First-principles data

When SiSn in Imm2 is calculated with GGA-PBEsol, the volumetric mass density is 4.552 g/cc, the average nearest-neighbour interatomic distance is 2.537 Å, the a-axis lattice constant is 4.198 Å, the lattice constant b is 4.249 Å, the unit cell dimension c is 18.01 Å and the average Sn-site bond length (4 nearest neighbors) is 2.649 Å.

We ran GGA-PBEsol on SrZrPt₄ in F4̄3m, No. 216 ((110) in-plane biaxial strain of -0.75%) and found that its volumetric mass density is 14.71 g/cc, its average nearest-neighbour interatomic distance is 2.803 Å, its minimum distance from Pt to its nearest neighbors is 2.656 Å, its maximum first-shell Pt–neighbour separation r_max is 2.704 Å and its (110) out-of-plane strain is 0.830 %.

We ran GGA-PBE on InNbO₄ in Pban, No. 50 and found that its volumetric mass density is 6.306 g/cc, its average nearest-neighbour interatomic distance is 1.947 Å, its a-axis lattice constant is 5.102 Å, its lattice constant b is 5.523 Å, its unit cell dimension c is 5.079 Å and its average In-site bond length (4 nearest neighbors) is 2.155 Å.

We ran GGA-PBE on CsCl-type PdIn ((001) in-plane biaxial strain of +2%) and found that its volumetric mass density is 10.05 g/cc, its average nearest-neighbour interatomic distance is 2.876 Å, its minimum distance from In to its nearest neighbors is 2.876 Å, its maximum first-shell In–neighbour separation r_max is 2.876 Å and its (001) out-of-plane strain is -2.686 %.

When NiCu₂Hg in P4/mmm, No. 123 is calculated with GGA-PBE, the volumetric mass density is 11.60 g/cc, the average nearest-neighbour interatomic distance is 2.674 Å, the a-axis lattice constant is 3.781 Å, the unit cell dimension c is 3.870 Å and the average Hg-site bond length (12 nearest neighbors) is 2.695 Å.

When Ge₆Si₅C in P3m1, No. 156 is calculated with GGA-PBEsol, the volumetric mass density is 4.117 g/cc, the average nearest-neighbour interatomic distance is 2.296 Å, the a-axis lattice constant is 3.801 Å, the unit cell dimension c is 18.96 Å and the average distance from the Ge site to its first coordination shell is 2.368 Å.

We ran GGA-PBE on hcp Mg in P6₃/mmc, No. 194 and found that its volumetric mass density is 1.771 g/cc, its average nearest-neighbour interatomic distance is 3.159 Å, its a-axis lattice constant is 3.206 Å, its unit cell dimension c is 5.120 Å and its average Mg-site bond length (12 nearest neighbors) is 3.182 Å. Experiment gives it a density of 1.74 g/cm³ (hex) and a = 3.21 Å (hex).

When BSbO₄ in I4₁/amd, No. 141 is calculated with r²SCAN, the volumetric mass density is 6.055 g/cc, the average nearest-neighbour interatomic distance is 1.574 Å, the a-axis lattice constant is 6.236 Å, the unit cell dimension c is 5.545 Å and the average Sb-site bond length (8 nearest neighbors) is 2.078 Å.

We ran GGA-PBEsol on RuFe₃C₄ in R3, No. 146 and found that its volumetric mass density is 7.479 g/cc, its average nearest-neighbour interatomic distance is 1.891 Å, its a-axis lattice constant is 5.882 Å, its unit cell dimension c is 7.039 Å and its average C-site bond length (13 nearest neighbors) is 2.441 Å.

We ran GGA-PBE on NbSi₄C₅ in P3m1, No. 156 and found that its volumetric mass density is 3.902 g/cc, its average nearest-neighbour interatomic distance is 1.920 Å, its a-axis lattice constant is 3.147 Å, its unit cell dimension c is 13.16 Å and its average Nb-site bond length (4 nearest neighbors) is 2.077 Å.

When Zn₂Cd₃Sn₃O₈ in P4mm, No. 99 (at 4 gigapascals) is calculated with PBE+D3(BJ), the volumetric mass density is 7.345 g/cc, the average nearest-neighbour interatomic distance is 2.158 Å, the minimum distance from Sn to its nearest neighbors is 2.134 Å, the maximum first-shell Sn–neighbour separation r_max is 2.285 Å and the relative change in volume ΔV/V_0 is -16.30 %.

When Zn₃O₄ in Fd3̄m, No. 227 is calculated with GGA-PBEsol (remark: doubtful), the volumetric mass density is 5.817 g/cc and the average nearest-neighbour interatomic distance is 1.968 Å.